Calculated properties

| crystal | space group | theory | remark | electron effective mass [m₀] |
|---|---|---|---|---|
| Au4K4Se2TeS | No. 44 | HISS | - | 0.44 |
| Na3CdH5 | I4/mcm | PBEsol | - | 0.59 |
| PbCdLi2O4 | No. 121 | r2SCAN | doubtful: it relaxed to a cell whose proportions differ from the given one's by over 8% | 0.24 |
| MnHfO3 | R-3 | r2SCAN | doubtful | 0.62 |
| SnCdSSe | No. 187 | r2SCAN | doubtful: the gap is so narrow that the bands may be inverted | 0.10 |
| Pb2RbCsBr6 | No. 31 | optB86b-vdW | - | 0.65 |
| SnZrCa2N4 | No. 10 | HSE12s | - | 0.40 |
| Au3Rb2KCs3Cl3 | No. 8 | SCAN+rVV10 | - | 0.45 |